Calculated properties

Calculations on Mg2Lu2Pt3 (space group #166) (using the Mg2Sc2Pt3 cell parameters) with r2SCAN yield an avg. NN distance r_NN of 2.652 Å and an average nearest-neighbor distance at the 13-coordinate Lu site of 3.032 Å.
With HSE06, we obtain for SrNiPdSn (space group #187) a density of states N(E) averaged over approximately E_F ± 0.2 eV of 0.441 states/eV per atom.
Experimentally, BiNbO4 (phase not stated) has a band gap of 2.6 eV. Calculations on BiNbO4 (bismuth orthoniobate) (space group #13) with TPSS yield a theoretical VBM–CBM gap of 2.29 eV.
With PBEsol, we obtain for Co2Pt (space group #164) (biaxial ε_∥ = +2%, (0001) plane) (remark: doubtful) a MCA energy (positive for easy-axis anisotropy) of 0.024 meV/atom and a uniaxial magnetocrystalline anisotropy constant K_u (positive for easy axis) of 0.300 MJ/m³.
With r2SCAN, we obtain for V3Fe4 (space group #139) (biaxial ε_∥ = -2%, (001) plane) (remark: doubtful) a net magnetic moment μ of 0.87 μ_B/atom.
Calculations on Al3CoNi (space group #156) with HSE06 yield a C33 of 297.3 GPa, a C44 of 89.48 GPa, an isotropic Poisson ratio (VRH) of 0.255, a polycrystalline longitudinal sound velocity of 7.319 km/s, a v_t (polycrystal) of 4.196 km/s and a Debye temperature from elastic constants of 585.2 K.
Calculations on Nb4Ir3Pt (space group #10) with r2SCAN yield a smallest first-neighbour distance of platinum of 2.813 Å and a maximum distance from Pt to its first-shell neighbors of 2.853 Å.
Calculations on Ga3BAs4 (space group #8) with PBEsol yield a cell volume per atom of 20.4 Å3/atom.